Simulation summary

tetragonal LaNi2GeAs in P4/nmm, tetragonal; r²SCAN; bulk modulus: 125 GPa
rhombohedral Mg2Al3VS8 in R-3m, rhombohedral; r²SCAN shifted to the HSE06 gap; ordinary refractive index at 589 nm: 2.33; refractive index n_c at 589 nm: 2.41
monoclinic La4CoZn2 in P21/m, monoclinic; r²SCAN; calculated band gap E_g: 0.00 eV
Ba2RhPdGa6 in R-3m; r²SCAN; reflectance at 450 nm: 56 %; reflectance at 550 nm: 59 %; reflectance at 633 nm: 54 %; reflectance at 650 nm: 53 %